First-principles data

Q: What does HSE06 ΔSCF on r2SCAN+rVV10 geometries give for a C atom (bonded to 2 C and S) of intact adsorbed PhSH on OH-terminated m-ZrO2(-111) (4.5 bridging OH nm⁻²) (coverage 0.75 per nm²) (remark: not checked against measurements; at best metastable, as a reacted form is lower)?
A: The core-level C 1s binding-energy shift (relative to C bonded to 2 C and S in gaseous PhSH) is -0.60 eV.